[sX-LDA] GaBi (gallium bismuthide) (P4/nmm) (remark: doubtful): electronic DOS in a window of about ±0.4 eV centered on the Fermi energy = 0.244 states/eV per atom
[HSE06 hybrid DFT] intermetallic SrMg4 (Fmmm): electronic DOS in a window of about ±0.4 eV centered on the Fermi energy = 0.547 states/eV per atom, largest normal-mode wavenumber at the simulation cell's Brillouin-zone center = 268.7 cm⁻¹
[DFT (PBEsol)] intermetallic RhZr2 (I4/mcm): electronic DOS in a window of about ±0.4 eV centered on the Fermi energy = 1.244 states/eV per atom
[DFT-LDA] intermetallic Ca2CuPt3 (R-3m): electronic DOS in a window of about ±0.4 eV centered on the Fermi energy = 0.486 states/eV per atom